Task: estimate the r2SCAN meta-GGA result for a dilute As solute in fcc Ir (Fm-3m) (remark: it replaces Ir).
Answer: impurity solution energy relative to its pure element 1.50 eV, enthalpy of solution at saturation 2.34 eV, change in volume on solute incorporation 1.3 Å³ per solute atom and strongest solute–vacancy binding energy among neighboring sites 0.48 eV

Q: What does r2SCAN meta-GGA give for an isolated Sb solute atom in NiPt₃Si₄ (P2₁/m, No. 11) (remark: it replaces Si; with a chemical potential of -0.37 eV for the replaced atom)?
A: The impurity solution energy relative to its pure element is 0.92 eV.

Task: estimate the r2SCAN meta-GGA result for a dilute Rh solute in ThSi2-type YSi2 (I41/amd) (remark: it replaces Si; with a chemical potential of 0.0 eV for the replaced atom).
Answer: impurity solution energy relative to its pure element -3.08 eV

Q: What does r2SCAN meta-GGA give for an isolated Mn solute atom in NbPd₂ (Immm, No. 71) (remark: it replaces Nb; with a chemical potential of -0.39 eV for the replaced atom)?
A: The impurity solution energy relative to its pure element is 0.10 eV.

Task: estimate the r2SCAN meta-GGA result for an isolated Co solute atom in antiperovskite Mn₃CuN (Pm3̄m, No. 221) (remark: it replaces Cu; with a chemical potential of 0.0 eV for the replaced atom).
Answer: impurity solution energy relative to its pure element 0.22 eV

Q: What does r2SCAN meta-GGA give for a dilute Ga solute in Ir3Ge7 (Im-3m) (remark: it replaces Ge; with a chemical potential of 0.0 eV for the replaced atom)?
A: The impurity solution energy relative to its pure element is -0.69 eV.

Task: estimate the r²SCAN+rVV10 result for an isolated Zn solute atom in tetragonal SnO (remark: it replaces Sn; with a chemical potential of 0.0 eV for the replaced atom).
Answer: impurity solution energy relative to its pure element 0.42 eV

Task: estimate the r2SCAN meta-GGA result for an isolated Fe solute atom in hexagonal Ta₂N (P3̄1m, No. 162) (remark: it replaces Ta; with a chemical potential of -0.39 eV for the replaced atom).
Answer: impurity solution energy relative to its pure element 1.61 eV

Q: What does r2SCAN meta-GGA give for a dilute Si solute in Mn7Pd9 (I4/mmm) (remark: it replaces Mn; with a chemical potential of -0.88 eV for the replaced atom)?
A: The impurity solution energy relative to its pure element is -1.39 eV.

Q: What does r2SCAN meta-GGA give for a dilute Ga solute in Nb4Ni2N (Fd-3m) (remark: it replaces Ni; with a chemical potential of -0.68 eV for the replaced atom)?
A: The impurity solution energy relative to its pure element is -1.21 eV.

Q: What does r2SCAN meta-GGA give for an isolated Al solute atom in Mo₃Co₂N (P4₁32, No. 213) (remark: it replaces Co; with a chemical potential of 0.0 eV for the replaced atom)?
A: The impurity solution energy relative to its pure element is -1.13 eV.

Task: estimate the r²SCAN+rVV10 result for an isolated Si solute atom in Pt₂Te₃ (R3̄m, No. 166) (remark: it replaces Te; with a chemical potential of -0.52 eV for the replaced atom).
Answer: impurity solution energy relative to its pure element -0.25 eV

Task: estimate the r2SCAN meta-GGA result for dilute strontium at the tungsten position in W₂C (P3̄1m, No. 162) (remark: with a chemical potential of 0.0 eV for the replaced atom).
Answer: impurity solution energy relative to its pure element 3.54 eV

Q: What does r2SCAN meta-GGA give for a dilute Al solute in hcp Hf (P63/mmc) (remark: it replaces Hf)?
A: The impurity solution energy relative to its pure element is -0.66 eV, the enthalpy of solution at saturation is 0.38 eV and the change in volume on solute incorporation is -7.4 Å³ per solute atom.

Task: estimate the r2SCAN meta-GGA result for an isolated Sn solute atom in body-centered cubic Ta (remark: it replaces Ta).
Answer: impurity solution energy relative to its pure element -0.32 eV, enthalpy of solution at saturation 0.55 eV, change in volume on solute incorporation 2.8 Å³ per solute atom and strongest solute–vacancy binding energy among neighboring sites 0.35 eV

Task: estimate the r2SCAN meta-GGA result for an isolated Ni solute atom in Co₃Ru (P6̄m2, No. 187) (remark: it replaces Ru; with a chemical potential of 0.0 eV for the replaced atom).
Answer: impurity solution energy relative to its pure element -0.51 eV